Calculated properties

gaseous GaH3(NMe3) (name: trihydrido(trimethylamine)gallium) was studied in ωB97M-V//ωB97X-D3(BJ), where its H(1s) character of the hole left by vertical ionisation equals 66 %, its Ga(4p) character of the hole left by vertical ionisation equals 28 % and its r<sub>rms</sub> of the orbital vacated on vertical ionisation equals 1.8 Å.

gaseous TiH3Cl (name: chlorotrihydridotitanium) was studied in ωB97M-V//ωB97X-D3(BJ), where its H(1s) character of the hole left by vertical ionisation equals 58 %, its Ti(3d) character of the hole left by vertical ionisation equals 35 %, its share of the vertical-ionization hole orbital not accounted for by the isolated atoms' occupied shells equals 4 % and its r<sub>rms</sub> of the orbital vacated on vertical ionisation equals 1.6 Å.

gaseous (SiH3)2O (name: disiloxane) was studied in ωB97M-V//ωB97X-D3(BJ), where its H(1s) character of the hole left by vertical ionisation equals 46 %, its O(2p) character of the hole left by vertical ionisation equals 42 %, its Si(3p) character of the hole left by vertical ionisation equals 9 % and its r<sub>rms</sub> of the orbital vacated on vertical ionisation equals 2.0 Å.

Within ωB97M-V//ωB97X-D3(BJ), gaseous CoH2 (name: cobalt dihydride) (remark: lacks the spin-orbit correction) is found to have a H(1s) character of the hole left by vertical ionisation of 96 % and a r<sub>rms</sub> of the orbital vacated on vertical ionisation of 1.8 Å.